Calculated properties

| Crystal | Symmetry | System | Functional | Remark | Result | experiment |
|---|---|---|---|---|---|---|
| Sr4CoAu | P4/mmm | - | HSEsol | doubtful | spin polarisation of the electronic states near the Fermi level -6.21 % | - |
| FeIr7 | Fm-3m | at 20 GPa | DFT-r2SCAN | not the ground state | spin polarisation of the electronic states near the Fermi level 1.69 %; maximum site-projected spin moment 3.417 μ_B | - |
| CInLaTi2 | P4/mmm | cell parameters taken from LaTi2AlC | DFT-HSE06 | - | spin polarisation of the electronic states near the Fermi level 43.50 %; maximum site-projected spin moment 0.788 μ_B | - |
| Pt7Ni | Fm-3m | - | rMS-RPBEl | - | spin polarisation of the electronic states near the Fermi level -26.81 %; maximum site-projected spin moment 1.094 μ_B | - |
| Ag4NiRh | Pmmm | cell parameters taken from RhPdAg4 | DFT-r2SCAN | doubtful | spin polarisation of the electronic states near the Fermi level -46.73 % | - |
| RuCd2 | P4/mmm | - | rSCAN | doubtful | spin polarisation of the electronic states near the Fermi level 34.13 % | - |
| Co7Cu | Fm-3m | - | DFT-PBEsol | - | spin polarisation of the electronic states near the Fermi level -73.57 %; modulus of rigidity (Hill average) 110.0 GPa; Young's modulus (Voigt–Reuss–Hill average) 285.9 GPa; single-crystal elastic constant C11 321.2 GPa; single-crystal elastic constant C12 196.1 GPa; single-crystal elastic constant C44 160.4 GPa | - |
| CoF6Ga | R-3 | - | DFT-r2SCAN | - | spin polarisation of the electronic states near the Fermi level -100 %; maximum site-projected spin moment 3.218 μ_B | - |
| Ag3Br4Cl4Cu | C2/m | - | rVV10 | - | spin polarisation of the electronic states near the Fermi level 4.87 %; ω_max(Γ) of the simulation cell 275.2 cm^-1 | - |
| CoMn2Sn | F-43m | biaxially strained by +2% in the (111) plane | WC | doubtful: the run may have ended in a false, metastable or unconverged electronic or spin state | spin polarisation of the electronic states near the Fermi level -56.86 %; maximum site-projected spin moment 3.291 μ_B | - |
| MnAl | P4/mmm | at 15 GPa | DFT-HSE06 | - | spin polarisation of the electronic states near the Fermi level -37.19 %; maximum site-projected spin moment 3.529 μ_B | MnAl (τ, P4/mmm) at ambient pressure: ordered moment 1.94 μB (for Mn) |
| F3Ni | R-3c | cell parameters taken from PdF3 | TPSS | doubtful | spin polarisation of the electronic states near the Fermi level 75.37 % | - |
| Na2TiCrS4 | P2/m | on the lattice of Na2TiCrSe4 | optB88-vdW | - | spin polarisation of the electronic states near the Fermi level 99.52 %; maximum site-projected spin moment 3.179 μ_B | - |
| Au4Pt2Rh3 | Fmm2 | - | WC | - | spin polarisation of the electronic states near the Fermi level -11.05 %; maximum site-projected spin moment 0.507 μ_B | - |
| AgAsEu4 | Cmmm | - | optB88-vdW+U | - | spin polarisation of the electronic states near the Fermi level 28.80 %; maximum site-projected spin moment 6.823 μ_B | - |
| Au2CrO2 | P-3m1 | biaxially strained by +1% in the (0001) plane | HISS | - | spin polarisation of the electronic states near the Fermi level 54.85 %; maximum site-projected spin moment 2.624 μ_B; strain-induced change in total energy 2.369 meV per atom; mean biaxial stress (tension positive) 2.856 GPa | - |
| CoIn2Sc3 | P4/mmm | biaxially strained by -1.2% in the (110) plane | DFT-HSE06 | - | spin polarisation of the electronic states near the Fermi level 6.79 %; maximum site-projected spin moment 1.798 μ_B; strain-induced change in total energy 3.024 meV per atom; mean biaxial stress (tension positive) -2.007 GPa | - |
| MnIrCo4 | F-43m | - | DFT-PBEsol | doubtful: two programs disagree under PBEsol | spin polarisation of the electronic states near the Fermi level -51.14 % | - |
| Eu3LaPo4 | Pm-3m | - | DFT-PBEsol | - | spin polarisation of the electronic states near the Fermi level 81.00 %; modulus of rigidity (Hill average) 22.86 GPa; Young's modulus (Voigt–Reuss–Hill average) 57.76 GPa; ω_max(Γ) of the simulation cell 126.1 cm^-1; maximum site-projected spin moment 6.885 μ_B; alloy formation enthalpy from the Fm-3m parent compounds EuPo and LaPo 1.692 meV per atom | - |
| Cu3Ni2Zn | P6/mmm | cell parameters taken from MgNi2Cu3 | HSE12s | - | spin polarisation of the electronic states near the Fermi level -2.25 %; maximum site-projected spin moment 0.977 μ_B | - |
| F6FeNb | Fm-3m | +1% equibiaxial strain in (001), other strain components zero | DFT-r2SCAN | - | spin polarisation of the electronic states near the Fermi level -100 % | - |
| Cu3GaTi2 | P4/mmm | cell parameters taken from Ti2Ru3Ga | revTPSS | - | spin polarisation of the electronic states near the Fermi level 9.33 %; maximum site-projected spin moment 0.463 μ_B | - |
| FeSbV | P63/mmc | - | HISS | doubtful | spin polarisation of the electronic states near the Fermi level 23.93 %; maximum site-projected spin moment 2.399 μ_B | - |
| Co2Si | Fm-3m | - | DFT-PBEsol | doubtful | spin polarisation of the electronic states near the Fermi level -16.19 %; maximum site-projected spin moment 0.182 μ_B | - |
| F6ScV | Fm-3m | - | DFT-r2SCAN | - | spin polarisation of the electronic states near the Fermi level 100 %; maximum site-projected spin moment 1.650 μ_B | - |
| trilayer nickelate La4Ni3O8 | - | - | DFT-r2SCAN | doubtful: two programs disagree under PBEsol | spin polarisation of the electronic states near the Fermi level -27.49 % | - |
| Ga2MnSn6 | P-62m | - | DFT-PBEsol | not the ground state; doubtful | spin polarisation of the electronic states near the Fermi level -13.25 % | - |
| AsEu2Fe4P3 | Amm2 | - | HSEsol | - | spin polarisation of the electronic states near the Fermi level 16.03 %; maximum site-projected spin moment 6.918 μ_B | - |
| Ba2O6RuZn | Fm-3m | +1% uniaxial deformation along [111] | DFT-HSE06 | not the ground state | spin polarisation of the electronic states near the Fermi level 100 % | - |
| Cu5W | R32 | cell parameters taken from WPt5 | DFT-HSE06 | - | spin polarisation of the electronic states near the Fermi level 5.12 %; maximum site-projected spin moment 1.711 μ_B | - |
| PtNiSi | F-43m | on the lattice of PtPdSi | DFT-r2SCAN | - | spin polarisation of the electronic states near the Fermi level 6.09 % | - |
| FePt8Ru3 | C2/m | - | DFT-PBEsol | not the ground state | spin polarisation of the electronic states near the Fermi level 3.22 %; modulus of rigidity (Hill average) 124.9 GPa; Young's modulus (Voigt–Reuss–Hill average) 327.2 GPa; ω_max(Γ) of the simulation cell 233.3 cm^-1; maximum site-projected spin moment 3.098 μ_B; Poisson's ratio (Voigt–Reuss–Hill average) 0.310 | - |